Computed values

At the Boltzmann transport at a constant relaxation time (r2SCAN's bands fitted to HSE06's, with spin-orbit coupling) level, AgCdAuGeTe4 [I-4] (temperature: 300, bands: hse06, doping: 20) shows a Seebeck coefficient with 10²⁰ holes per cm³ at 300 K from the bands alone of 80 μV/K, a conductivity mass with 10²⁰ holes per cm³ at 300 K of 0.49 mₑ, a complexity factor with 10²⁰ holes per cm³ at 300 K of 1.4, a peak power factor with holes at 300 K for 10 fs of 3.5 μW/(cm K²), a peak power factor with holes at 300 K for 10 fs along the best axis of 3.8 μW/(cm K²) and a ratio of the best axis's peak power factor with holes at 300 K to the worst axis's at that doping of 1.2.
At the Boltzmann transport at a constant relaxation time (r2SCAN's bands fitted to HSE06's, with spin-orbit coupling) level, cubic Ra3SnO [No. 221] (temperature: 300, bands: hse06, doping: 20) shows a Seebeck coefficient with 10²⁰ holes per cm³ at 300 K from the bands alone of 46 μV/K, a conductivity mass with 10²⁰ holes per cm³ at 300 K of 0.19 mₑ, a complexity factor with 10²⁰ holes per cm³ at 300 K of 2.4, a peak power factor with holes at 300 K for 10 fs of 8.3 μW/(cm K²), a peak power factor with holes at 300 K for 10 fs along the best axis of 8.3 μW/(cm K²) and a ratio of the best axis's peak power factor with holes at 300 K to the worst axis's at that doping of 1.0.
According to Boltzmann transport at a constant relaxation time (r2SCAN's bands fitted to HSE06's, with spin-orbit coupling), Sn3Ge [Pmn21] (temperature: 300, bands: hse06, doping: 20) has a Seebeck coefficient with 10²⁰ holes per cm³ at 300 K from the bands alone of 57 μV/K, a conductivity mass with 10²⁰ holes per cm³ at 300 K of 0.29 mₑ, a complexity factor with 10²⁰ holes per cm³ at 300 K of 1.7, a peak power factor with holes at 300 K for 10 fs of 3.2 μW/(cm K²), a peak power factor with holes at 300 K for 10 fs along the best axis of 4.8 μW/(cm K²) and a ratio of the best axis's peak power factor with holes at 300 K to the worst axis's at that doping of 2.3.
According to Boltzmann transport at a constant relaxation time (r2SCAN's bands fitted to HSE06's, with spin-orbit coupling), hexagonal HfSe [No. 187] has a Seebeck coefficient with 10²⁰ holes per cm³ at 300 K from the bands alone of 42 μV/K, a ratio of the best axis's peak power factor with electrons at 300 K to the worst axis's at that doping of 1.4, a complexity factor with 10²⁰ electrons per cm³ at 300 K of 7.6 and a complexity factor with 10²⁰ holes per cm³ at 300 K of 2.5.
According to Boltzmann transport at a constant relaxation time (r2SCAN's bands fitted to HSE06's, with spin-orbit coupling), SbS [P-3m1] has a Seebeck coefficient with 10²⁰ holes per cm³ at 300 K from the bands alone of 100 μV/K, a ratio of the best axis's peak power factor with electrons at 300 K to the worst axis's at that doping of 1000, a complexity factor with 10²⁰ electrons per cm³ at 300 K of 1.0 and a complexity factor with 10²⁰ holes per cm³ at 300 K of 2.1.
At the Boltzmann transport at a constant relaxation time (r2SCAN's bands fitted to HSE06's, with spin-orbit coupling) level, orthorhombic Tl2TeS [No. 69] (temperature: 300, bands: hse06, doping: 20) shows a Seebeck coefficient with 10²⁰ holes per cm³ at 300 K from the bands alone of 92 μV/K, a conductivity mass with 10²⁰ holes per cm³ at 300 K of 0.42 mₑ, a complexity factor with 10²⁰ holes per cm³ at 300 K of 2.2, a peak power factor with holes at 300 K for 10 fs of 6.3 μW/(cm K²), a peak power factor with holes at 300 K for 10 fs along the best axis of 15.2 μW/(cm K²) and a ratio of the best axis's peak power factor with holes at 300 K to the worst axis's at that doping of 10.5.